* Lu2BiZrO4 (P4/mmm): r2SCAN meta-GGA ΔE_f -3.15 eV/atom